DFT results

Mg$_{2}$SiO$_{4}$ (space group Fd-3m), (001) biaxial strain, ε = +1.6% | PET-MAD-S 1.6 (machine-learned potential) | energy relative to the unstrained cell: 5.197 meV/atom | mean in-plane stress, positive in tension: 5.406 GPa
zincblende AlP, (001) biaxial strain, ε = +2% | GFN1-xTB (tight binding) | energy relative to the unstrained cell: 5.109 meV/atom | mean in-plane stress, positive in tension: 1.851 GPa
SiSn (space group P-6m2), +2.25% biaxial strain in the (0001) plane, other dimensions held | DFT-PBE | energy relative to the unstrained cell: 11.54 meV/atom | mean in-plane stress, positive in tension: 2.742 GPa
cubic BP, -0.5% strain applied along the [110] axis | PET-MAD-S 1.6 (machine-learned potential) | energy relative to the unstrained cell: 0.313 meV/atom | uniaxial stress, positive in tension: -1.803 GPa
rock-salt BaTe (space group Fm-3m), +1.5% uniaxial strain along [001] | DFT (r2SCAN) | energy relative to the unstrained cell: 1.829 meV/atom | uniaxial stress, positive in tension: 0.972 GPa
C (space group Fd-3m), -0.8% strain applied along the [001] axis | RPBE | energy relative to the unstrained cell: 1.225 meV/atom | uniaxial stress, positive in tension: -8.074 GPa
C15 TaV2 (space group Fd-3m), +2% biaxial strain in the (001) plane | PET-OMAD-S (machine-learned potential) | energy relative to the unstrained cell: 7.691 meV/atom | mean in-plane stress, positive in tension: 4.104 GPa
β-cristobalite SiO$_{2}$ (space group I-42d), (110) biaxial strain, ε = -3% | BKS (force field) | energy relative to the unstrained cell: 6.285 meV/atom | mean in-plane stress, positive in tension: -1.903 GPa
NbSiAs (space group P4/nmm), biaxially strained by -3.6% in the (001) plane, cell otherwise fixed | PET-OMat-S (machine-learned potential) | energy relative to the unstrained cell: 53.40 meV/atom | mean in-plane stress, positive in tension: -15.96 GPa
NaCl-type CaSe, (001) biaxial strain, ε = -1.2% | SevenNet-0 (machine-learned potential) | energy relative to the unstrained cell: 2.424 meV/atom | mean in-plane stress, positive in tension: -1.261 GPa
PtS (space group P4$_{2}$/mmc), -0.75% strain applied along the [001] axis | revTPSS | energy relative to the unstrained cell: 0.566 meV/atom | uniaxial stress, positive in tension: -1.312 GPa
MgO, +0.8% strain applied along the [001] axis | rigid-ion Morse (force field) | energy relative to the unstrained cell: 0.440 meV/atom | uniaxial stress, positive in tension: 1.824 GPa